DFT results

| Formula | Space group | Theory | Density of states within about 0.4 eV of the Fermi level [states/eV per atom] |
|---|---|---|---|
| Zr2Ti2CuAg | Pm | vdW-DF-C09 | 0.861 |